Simulation summary

formula; symmetry; case; theory; remark; result
Hf3Pd2Sn3; P-62m; -; hybrid DFT (HSE06); -; density of states within about 0.2 eV of the Fermi level 0.381 states/eV per atom
AuAg2Se2; C2/m; -; DFT (r2SCAN); -; density of states within about 0.2 eV of the Fermi level 0.140 states/eV per atom
Ta2B; I4/mcm; (001) biaxial strain, ε = +4.5%; DFT (r2SCAN); -; "density of states within about 0.2 eV of the Fermi level 0.496 states/eV per atom; energy relative to the unstrained cell 81.15 meV/atom; mean in-plane stress, positive in tension 20.37 GPa"
Mg5Sn3; P4/mmm; -; HSEsol; -; density of states within about 0.2 eV of the Fermi level 0.351 states/eV per atom
HfAlGe; Cmcm; (001) biaxial strain, ε = -0.75%; SOGGA; -; "density of states within about 0.2 eV of the Fermi level 0.430 states/eV per atom; energy relative to the unstrained cell 1.034 meV/atom; mean in-plane stress, positive in tension -1.138 GPa"
Hf2Nb2B3; C2/m; (001) biaxial strain, ε = +2%; optPBE-vdW; -; density of states within about 0.2 eV of the Fermi level 0.469 states/eV per atom
Co3Rh5; P4/mmm; with the lattice vectors of Co3Pt5; DFT (PBEsol); -; "density of states within about 0.2 eV of the Fermi level 1.657 states/eV per atom; spin polarisation near the Fermi level -2.77 %; largest spin moment on one atom 1.777 μB; orbital moment of the most magnetic element 0.095 μB"
BaCu4As2; R-3m; (0001) biaxial strain, ε = +0.8%; DFT (PBEsol); -; "density of states within about 0.2 eV of the Fermi level 0.259 states/eV per atom; energy relative to the unstrained cell 1.191 meV/atom; mean in-plane stress, positive in tension 1.529 GPa"
VNb2CN2; P-3m1; on the lattice of TaNb2CN2; DFT (LDA); -; "density of states within about 0.2 eV of the Fermi level 0.654 states/eV per atom; largest spin moment on one atom 0.000 μB"
Lu2CuO4; I4/mmm; -; DFT (PBEsol); -; density of states within about 0.2 eV of the Fermi level 0.096 states/eV per atom
Y2Co5P2; P4/mmm; +3% biaxial strain in the (001) plane; hybrid DFT (HSE06); -; "density of states within about 0.2 eV of the Fermi level 0.210 states/eV per atom; spin polarisation near the Fermi level 19.74 %; largest spin moment on one atom 1.931 μB"
Ag3BiO4; P-43m; -; WC; -; density of states within about 0.2 eV of the Fermi level 0.671 states/eV per atom
Hf4Ti2SiGe3; Amm2; +1.2% [100] uniaxial strain; DFT (PBEsol); -; "density of states within about 0.2 eV of the Fermi level 0.877 states/eV per atom; energy relative to the unstrained cell 1.433 meV/atom; uniaxial stress, positive in tension 2.078 GPa"
HfCoGa2; Cmcm; (100) biaxial strain, ε = -1%; r2SCAN+SOC; -; density of states within about 0.2 eV of the Fermi level 0.431 states/eV per atom
In2Al2P3Sb; R3m; -2% biaxial strain in the (11-20) plane; DFT (LDA); -; density of states within about 0.2 eV of the Fermi level 0.072 states/eV per atom
Cu4Al; I4/m; -; AM05; -; density of states within about 0.2 eV of the Fermi level 0.294 states/eV per atom
Ti4HfSiN2; P-6m2; -; hybrid DFT (HSE06); -; density of states within about 0.2 eV of the Fermi level 0.485 states/eV per atom
FePtPdCu; F-43m; -; DFT (PBEsol); -; "density of states within about 0.2 eV of the Fermi level 0.680 states/eV per atom; mean Fermi velocity 3.289 10⁵ m/s; spin polarisation near the Fermi level -70.11 %; largest spin moment on one atom 3.200 μB"
Ir5GaAl4; P4/mmm; -; hybrid DFT (HSE06); -; density of states within about 0.2 eV of the Fermi level 0.170 states/eV per atom
MoFeIr2; P4/mmm; -1.2% [001] uniaxial strain; hybrid DFT (HSE06); -; "density of states within about 0.2 eV of the Fermi level 0.424 states/eV per atom; mean Fermi velocity 5.004 10⁵ m/s; energy relative to the unstrained cell 2.972 meV/atom; uniaxial stress, positive in tension -5.771 GPa"
PuGa; I4/mmm; -; DFT (PBEsol); -; "density of states within about 0.2 eV of the Fermi level 2.243 states/eV per atom; spin polarisation near the Fermi level 81.33 %; largest spin moment on one atom 5.253 μB"
WSeTe; P3m1; with the lattice vectors of PtSeTe; r2SCAN+rVV10; -; density of states within about 0.2 eV of the Fermi level 0.679 states/eV per atom
TiPt3Al5; Imm2; -; OFR2; -; density of states within about 0.2 eV of the Fermi level 0.579 states/eV per atom
WMo2Pt; Amm2; -; DFT (PBEsol); -; density of states within about 0.2 eV of the Fermi level 0.807 states/eV per atom
Fe2In3; P-3m1; +1% biaxial strain in the (0001) plane; PBEsol+SOC; -; "density of states within about 0.2 eV of the Fermi level 0.568 states/eV per atom; largest spin moment on one atom 2.253 μB; largest orbital moment on one atom, in size 0.101 μB"
Ta4Rh; I4/m; -; BEEF-vdW; -; density of states within about 0.2 eV of the Fermi level 0.724 states/eV per atom
Ru2FeAl; Fm-3m; (110) biaxial strain, ε = +1.6%; DFT (PBEsol); not the ground state; "density of states within about 0.2 eV of the Fermi level 0.737 states/eV per atom; mean Fermi velocity 3.096 10⁵ m/s; spin polarisation near the Fermi level 58.61 %; largest spin moment on one atom 2.644 μB; magnetocrystalline anisotropy (positive for an easy axis) 0.008 meV/atom; magnetocrystalline anisotropy per volume (positive for an easy axis) 0.095 MJ/m³"
Ni2CoSn; F-43m; -; DFT (PBEsol); doubtful; density of states within about 0.2 eV of the Fermi level 1.450 states/eV per atom
Ti3V2N4; C2/m; at a pressure of 4 GPa; TM; -; density of states within about 0.2 eV of the Fermi level 0.275 states/eV per atom
Ag2Te2S; C2/m; +1.5% [010] uniaxial strain; DFT (r2SCAN); -; "density of states within about 0.2 eV of the Fermi level 0.441 states/eV per atom; energy relative to the unstrained cell 0.476 meV/atom; uniaxial stress, positive in tension 0.364 GPa"
Ti3MoSi4; Pmmm; +3% biaxial (001) strain at constant perpendicular cell length; SOGGA; -; "density of states within about 0.2 eV of the Fermi level 0.646 states/eV per atom; energy relative to the unstrained cell 23.56 meV/atom; mean in-plane stress, positive in tension 8.726 GPa"
fcc Rh; -; (110) biaxial strain, ε = -1%; hybrid DFT (HSE06); -; "density of states within about 0.2 eV of the Fermi level 0.865 states/eV per atom; mean Fermi velocity 8.211 10⁵ m/s; energy relative to the unstrained cell 5.094 meV/atom; mean in-plane stress, positive in tension -6.179 GPa"